Computed values

When the reaction O-H* + Ru(dmpd)2 → O-Ru(dmpd)* + Hdmpd (Ru(dmpd)2 = bis(2,4-dimethylpentadienyl)ruthenium) at a full inhibitor layer of bis(dimethylamino)dimethylsilane (bound by SiMe2(NMe2)2 + H* → SiC4H12N* + C2H7N; 0.7 per nm²) on methylated amorphous SiO2 (a model of SiOCH), with 2.8 Si-CH3 and 1.4 OH per nm² (1.45 nm² cell, gas at 10 Pa) is calculated with transition-state theory on rev-vdW-DF2//r2SCAN+rVV10 (remark: not checked against measurements; a higher saddle may lie on the way; from a constrained structure, not a true saddle; one patch of a glass that a learned potential made; the slab may have a lower form; the true top may be higher; with estimated vibrations), the log10 of net reaction events per site per second at 150 °C, disregarding competing reactions is -28.2, the log10 of net reaction events per site per second at 250 °C, disregarding competing reactions is -23.0 and the log10 of net reaction events per site per second at 350 °C, disregarding competing reactions is -19.4.
When the reaction [C4H9S]* + HfCpCl3 → Cl* + [C4H9S]Hf(C5H5)Cl2 (HfCpCl3 = trichloro(cyclopentadienyl)hafnium) at a full inhibitor layer of butanethiol (bound by BuSH → C4H9S* + ½ H2; 6.1 per nm²) on bare (111) face of copper (1.48 nm² cell, gas at 10 Pa) is calculated with transition-state theory on r2SCAN+rVV10 (remark: not checked against measurements; a surface atom is drawn up, over an unknown barrier; an inhibitor lifts off the surface, over an unknown barrier; from a constrained structure, not a true saddle; the final products' energy is unknown; with estimated vibrations), the log10 of net reaction events per site per second at 150 °C, disregarding competing reactions is -38.5, the log10 of net reaction events per site per second at 250 °C, disregarding competing reactions is -31.4 and the log10 of net reaction events per site per second at 350 °C, disregarding competing reactions is -26.5.
We ran transition-state theory on optB88-vdW//r2SCAN+rVV10 on the reaction O-[C4H12NSi]* + Hf(NMe2)4 → O-Hf(NMe2)3* + [C4H12NSi]NMe2 (Hf(NMe2)4 = tetrakis(dimethylamido)hafnium) at a full inhibitor layer of bis(dimethylamino)dimethylsilane (bound by SiMe2(NMe2)2 + H* → SiC4H12N* + C2H7N; 1.8 per nm²), less one molecule per cell, on OH-terminated amorphous Al2O3 (7.2 OH nm⁻²) (1.11 nm² cell, gas at 10 Pa) (remark: not checked against measurements; crowded by its periodic images; from a constrained structure, not a true saddle; one patch of a glass that a learned potential made; the slab has a lower form; with estimated vibrations) and found that its log10 of net reaction events per site per second at 150 °C, disregarding competing reactions is -6.9, its log10 of net reaction events per site per second at 250 °C, disregarding competing reactions is -5.9 and its log10 of net reaction events per site per second at 350 °C, disregarding competing reactions is -5.8.
We ran transition-state theory on rev-vdW-DF2//r2SCAN+rVV10 on the reaction MoO2Cl2 → MoO2Cl* + Cl* on bare a-HfO2 (1.19 nm² cell, gas at 10 Pa) (remark: this method missed its lab check on sticking probabilities; no saddle was found; one patch of a glass that a learned potential made; the path is probably at a poor site; the product can fall back, so it assumes a further step that takes 1 s) and found that its log10 of net reaction events per site per second at 150 °C, disregarding competing reactions is -2.1, its log10 of net reaction events per site per second at 250 °C, disregarding competing reactions is -1.6, its log10 of net reaction events per site per second at 350 °C, disregarding competing reactions is -1.2 and its log10 of net reaction events per site per second at 450 °C, disregarding competing reactions is -1.0.
We ran transition-state theory on HSE06-D3(BJ)//r2SCAN+rVV10 on the reaction WF6 → WF5* + F* at a full inhibitor layer of acetic acid (bound by AcOH + NH2* → C2H3O2* + NH3; 4.3 per nm²), less one molecule per cell, on a-Si3N4 with an areal density of 4.3 per nm² for NH2 and 4.3 per nm² for NH (1.16 nm² cell, gas at 10 Pa) (remark: not checked against measurements; its edge-sharing tetrahedra may be unusually reactive; one patch of a glass that a learned potential made; the product can fall back, so it assumes a further step that takes 1 s; the slab has a lower form; with estimated vibrations) and found that its log10 of net reaction events per site per second at 250 °C, disregarding competing reactions is -3.3, its log10 of net reaction events per site per second at 400 °C, disregarding competing reactions is -5.3 and its log10 of net reaction events per site per second at 550 °C, disregarding competing reactions is -6.6.
We ran transition-state theory on optB88-vdW//r2SCAN+rVV10 on the reaction HfCl4 → HfCl3* + Cl* at a full inhibitor layer of dichlorodimethylsilane (bound by SiMe2Cl2 → SiC2H6* + 2 Cl*; 2.0 per nm²), less one molecule per cell, on bare (110) face of tungsten (1.48 nm² cell, gas at 10 Pa) (remark: not checked against measurements; from a constrained structure, not a true saddle; the inhibitors move aside, over an unknown barrier; the product can fall back, so it assumes a further step that takes 1 s; with estimated vibrations) and found that its log10 of net reaction events per site per second at 150 °C, disregarding competing reactions is -2.7, its log10 of net reaction events per site per second at 250 °C, disregarding competing reactions is -2.1 and its log10 of net reaction events per site per second at 350 °C, disregarding competing reactions is -1.6.
We ran transition-state theory on r2SCAN+rVV10 on the reaction Hf(OtBu)4 → C16H35HfO4* + H* (by C-H scission; Hf(OtBu)4 = tetrakis(tert-butoxo)hafnium) on bare Ru(0001) (1.57 nm² cell, gas at 10 Pa) (remark: this method missed its lab check on sticking probabilities; assumes that the H is carried off; with estimated vibrations) and found that its log10 of net reaction events per site per second at 150 °C, disregarding competing reactions is 4.1, its log10 of net reaction events per site per second at 250 °C, disregarding competing reactions is 4.0, its log10 of net reaction events per site per second at 350 °C, disregarding competing reactions is 4.0 and its log10 of net reaction events per site per second at 450 °C, disregarding competing reactions is 4.0.
We ran transition-state theory on r2SCAN+rVV10 on the reaction [C2H3N3]* + Mo(CO)6 → [C2H3N3]Mo(CO)5* + CO at a full inhibitor layer of 1,2,4-triazole (bound by triazole → C2H3N3*; 2.6 per nm²) on bare (110) face of molybdenum (1.54 nm² cell, gas at 10 Pa) (remark: not checked against measurements; from a constrained structure, not a true saddle; with estimated vibrations) and found that its log10 of net reaction events per site per second at 150 °C, disregarding competing reactions is -5.3, its log10 of net reaction events per site per second at 250 °C, disregarding competing reactions is -4.7 and its log10 of net reaction events per site per second at 350 °C, disregarding competing reactions is -4.3.
When the reaction [C2H2N3]* + Ru(EtCp)2 → EtCp* + [C2H2N3]Ru(EtCp)* (Ru(EtCp)2 = bis(ethylcyclopentadienyl)ruthenium) at a full inhibitor layer of 1,2,4-triazole (bound by triazole → C2H2N3* + ½ H2; 5.6 per nm²) on clean TiN(100) surface (1.78 nm² cell, gas at 10 Pa) is calculated with transition-state theory on optB88-vdW//r2SCAN+rVV10 (remark: not checked against measurements; from a constrained structure, not a true saddle; the final products' energy is unknown; with estimated vibrations), the log10 of net reaction events per site per second at 150 °C, disregarding competing reactions is -94.0, the log10 of net reaction events per site per second at 250 °C, disregarding competing reactions is -76.2 and the log10 of net reaction events per site per second at 350 °C, disregarding competing reactions is -64.0.